Within r2SCAN+rVV10, La2GeI2 (space group P-3m1) is found to have a wavenumber of the lowest optical phonon at the Γ point of 54 cm⁻¹, a highest Γ-point phonon frequency including LO–TO splitting of 194 cm⁻¹ and an average polar-mode frequency ⟨ω⟩ of 100 cm⁻¹.
Within r2SCAN+rVV10, KSi₂BO₆ (space group I4₁/a) is found to have a wavenumber of the lowest optical phonon at the Γ point of 42 cm⁻¹ and a highest Γ-point phonon frequency including LO–TO splitting of 1220 cm⁻¹.
Within r2SCAN+rVV10, LuBi₂S₄Cl (space group C2/m) is found to have a wavenumber of the lowest optical phonon at the Γ point of 39 cm⁻¹, a highest Γ-point phonon frequency including LO–TO splitting of 316 cm⁻¹ and an average polar-mode frequency ⟨ω⟩ of 59 cm⁻¹.
Within r2SCAN+rVV10, CsPb₂ClF₄ (space group R3̄m) is found to have a wavenumber of the lowest optical phonon at the Γ point of 41 cm⁻¹, a highest Γ-point phonon frequency including LO–TO splitting of 441 cm⁻¹ and an average polar-mode frequency ⟨ω⟩ of 116 cm⁻¹.
Within r2SCAN+rVV10, CsScSe₂ (space group R3̄m) is found to have a wavenumber of the lowest optical phonon at the Γ point of 63 cm⁻¹ and a highest Γ-point phonon frequency including LO–TO splitting of 292 cm⁻¹.
Within r2SCAN+rVV10, Ba₂ZnSb₂ (space group Ibam) is found to have a wavenumber of the lowest optical phonon at the Γ point of 58 cm⁻¹, a highest Γ-point phonon frequency including LO–TO splitting of 171 cm⁻¹ and an average polar-mode frequency ⟨ω⟩ of 99 cm⁻¹.
NaAgAs₂Te₄ (space group C2/m) was studied in r2SCAN+rVV10, where its wavenumber of the lowest optical phonon at the Γ point equals 35 cm⁻¹ and its highest Γ-point phonon frequency including LO–TO splitting equals 201 cm⁻¹.
Within r2SCAN+rVV10, Th₂ReTcAl₂ (space group C2/m) is found to have a wavenumber of the lowest optical phonon at the Γ point of -53 cm⁻¹ and a highest zone-centre vibrational wavenumber excluding the longitudinal-optical (LO) shift of 333 cm⁻¹.
potassium tetrafluoroborate (KBF₄) (space group F4̄3m) was studied in r2SCAN+rVV10, where its wavenumber of the lowest optical phonon at the Γ point equals -85 cm⁻¹ and its highest Γ-point phonon frequency including LO–TO splitting equals 1160 cm⁻¹.
Li3AuSe2 (space group R-3c) was studied in r2SCAN+rVV10, where its wavenumber of the lowest optical phonon at the Γ point equals 47 cm⁻¹ and its highest Γ-point phonon frequency including LO–TO splitting equals 364 cm⁻¹.
bismuth telluride (Bi₂Te₃) (space group P3̄m1) was studied in r2SCAN+rVV10, where its wavenumber of the lowest optical phonon at the Γ point equals 39 cm⁻¹, its highest Γ-point phonon frequency including LO–TO splitting equals 147 cm⁻¹ and its average polar-mode frequency ⟨ω⟩ equals 71 cm⁻¹.
Within r2SCAN+rVV10, GeAs₄S₄ (space group I4₁/a) is found to have a wavenumber of the lowest optical phonon at the Γ point of 36 cm⁻¹, a highest Γ-point phonon frequency including LO–TO splitting of 398 cm⁻¹ and a Pekar factor 1/ε∞ − 1/ε_0 of 0.0255.
Within r2SCAN+rVV10, KAsF6 (space group R3m) is found to have a wavenumber of the lowest optical phonon at the Γ point of 46 cm⁻¹ and a highest Γ-point phonon frequency including LO–TO splitting of 747 cm⁻¹.
Within r2SCAN+rVV10, MgF2 (space group I4/m) is found to have a wavenumber of the lowest optical phonon at the Γ point of 117 cm⁻¹ and a highest Γ-point phonon frequency including LO–TO splitting of 608 cm⁻¹.
TlAsSe₂ (space group R3̄m) was studied in r2SCAN+rVV10, where its wavenumber of the lowest optical phonon at the Γ point equals -32 cm⁻¹ and its highest Γ-point phonon frequency including LO–TO splitting equals 209 cm⁻¹.
Within r2SCAN+rVV10, BiGa₂Se₄ (space group P4/nnc) is found to have a wavenumber of the lowest optical phonon at the Γ point of 31 cm⁻¹, a highest Γ-point phonon frequency including LO–TO splitting of 296 cm⁻¹ and an average polar-mode frequency ⟨ω⟩ of 91 cm⁻¹.
orthorhombic germanium disulfide was studied in r2SCAN+rVV10, where its wavenumber of the lowest optical phonon at the Γ point equals 37 cm⁻¹ and its highest phonon frequency equals 442 cm⁻¹.
ScMoO₄ (space group C2/m) was studied in r2SCAN+rVV10, where its wavenumber of the lowest optical phonon at the Γ point equals 40 cm⁻¹, its highest Γ-point phonon frequency including LO–TO splitting equals 880 cm⁻¹ and its average polar-mode frequency ⟨ω⟩ equals 47 cm⁻¹.
Ca(SCN)2 (space group Immm) was studied in r2SCAN+rVV10, where its wavenumber of the lowest optical phonon at the Γ point equals -26 cm⁻¹ and its highest Γ-point phonon frequency including LO–TO splitting equals 2146 cm⁻¹.
Within r2SCAN+rVV10, Li2TeO3 (space group Cmc21) is found to have a wavenumber of the lowest optical phonon at the Γ point of 64 cm⁻¹, a highest Γ-point phonon frequency including LO–TO splitting of 801 cm⁻¹ and an average polar-mode frequency ⟨ω⟩ of 293 cm⁻¹.
Li2SO4 (space group I4/m) was studied in r2SCAN+rVV10, where its wavenumber of the lowest optical phonon at the Γ point equals 80 cm⁻¹ and its highest Γ-point phonon frequency including LO–TO splitting equals 1218 cm⁻¹.
BiThO₃(IO₃) (space group Pca2₁) was studied in r2SCAN+D4, where its wavenumber of the lowest optical phonon at the Γ point equals 19 cm⁻¹, its highest Γ-point phonon frequency including LO–TO splitting equals 781 cm⁻¹ and its lowest principal static relative permittivity equals 18.33.
NaAlS₂ (space group I4̄2d) was studied in r2SCAN+rVV10, where its wavenumber of the lowest optical phonon at the Γ point equals 99 cm⁻¹, its highest Γ-point phonon frequency including LO–TO splitting equals 529 cm⁻¹ and its average polar-mode frequency ⟨ω⟩ equals 158 cm⁻¹.
Within DFT-PBEsol, YRh₂Zn₃ (space group Pma2) is found to have a wavenumber of the lowest optical phonon at the Γ point of 41 cm⁻¹, a highest zone-centre vibrational wavenumber excluding the longitudinal-optical (LO) shift of 282 cm⁻¹ and a frequency of Y vibrating in phase with its periodic images of 111 cm⁻¹.